First-principles data

Formula & Space group & Case & Method & Remark & Result \\
\hline
Sr$_8$SnPbO$_{12}$ & R$\bar{3}$, #148 & ε_[11$\bar{2}$0] = -1%, uniaxial & r2SCAN & - & lowest photon energy hν with α ≥ 10 μm⁻¹ 3.562 eV; reflectance at 589 nm 11.71 %; refractive index at 589 nm 2.041; k (589 nm) 0.000; refractive index at 193 nm 2.126; k (193 nm) 0.941 \\
CuPdAu$_2$In & P3m1, #156 & - & r2SCAN & - & density of states within about 0.4 eV of the Fermi energy 0.344 states/eV per atom \\
BaFe2Si & P63/mmc & - & PBEsol+DMFT & - & largest lasting magnetic moment of any d shell in the paramagnetic regime 0.872 μ_B; instantaneous d-shell moment (maximum over sites) 1.895 μ_B; quasiparticle mass renormalisation 2.454 \\
LiCd2GaS4 & I-4 & - & HSE06 & - & cell parameter a 5.643 angstrom; c-axis lattice parameter 11.34 angstrom; mass density 3.952 g/cm^3; mean nearest-neighbour (NN) spacing 2.371 angstrom; shortest bond length from S to its first coordination sphere 2.290 angstrom; longest S bond length in the first coordination shell 2.559 angstrom \\
FeGaI$_6$ & Cm, #8 & pressure: 1 GPa & PBEsol0 & - & largest single-site spin moment (m$_{max}$) 3.809 μ_B \\
manganese germanium nitride & P6$_3$/mmc, #194 & - & r2SCAN & - & incompressibility 192 GPa \\
Be$_3$Zn$_3$S$_4$Te$_2$ & P3m1, #156 & +0.75% equibiaxial strain in (0001) & HSE06 & - & mean atomic volume 20.0 Å^3/atom \\
MgSiSe$_3$ & C2/c, #15 & - & SevenNet-l3i5 (machine-learned potential) & - & incompressibility 35 GPa \\
CuMo$_8$ & I4/mmm, #139 & ε_[110] = +1.5%, uniaxial & PET-OMAD-S (machine-learned potential) & - & total energy per atom referenced to zero strain 1.775 meV atom⁻¹; longitudinal stress in uniaxial tension (+) or compression (−) 2.588 GPa \\
Ta$_4$Ti$_3$ & P6/mmm, #191 & - & r2SCAN & - & mass density 11.63 g/cm^3; mean nearest-neighbour (NN) spacing 2.707 angstrom; cell parameter a 5.250 angstrom; c-axis lattice parameter 5.186 angstrom; average Ti-site bond length (4 nearest neighbors) 2.625 angstrom \\
Co$_5$AlSi$_4$ & P4/mmm, #123 & - & OFR2 & doubtful & degree of spin polarisation around E$_F$ -35.36 % \\
C$_7$Cl$_5$N & Pc, #7 & - & MVS & - & calculated smallest valence-to-conduction band gap at the same k-point 3.444 eV \\
Pd$_3$Bi$_2$Se$_2$ & C2/m, #12 & +1.5% [001] uniaxial strain, lateral dimensions fixed & PBEsol & - & density of states within about 0.4 eV of the Fermi energy 0.340 states/eV per atom; total energy per atom referenced to zero strain 1.223 meV atom⁻¹; longitudinal stress in uniaxial tension (+) or compression (−) 1.296 GPa \\
Mg$_2$Ti$_2$Ir$_2$InAl & P$\bar{4}$m2, #115 & +1% equibiaxial strain in (001) & MVS & - & lowest photon energy hν with α ≥ 10 μm⁻¹ 1.617 eV; reflectance at 589 nm 58.06 %; refractive index at 589 nm 5.848; k (589 nm) 2.980; refractive index at 193 nm 1.518; k (193 nm) 2.245 \\
LaBiO2Te & P21/m & - & PBEsol & - & formation energy per atom -1.98 eV atom⁻¹ \\
Cs$_3$Na$_6$SbAs$_2$O$_{12}$ & I222, #23 & under +1.5% shear between [010] and [001] & HSE06 & - & calculated smallest valence-to-conduction band gap at the same k-point 4.628 eV \\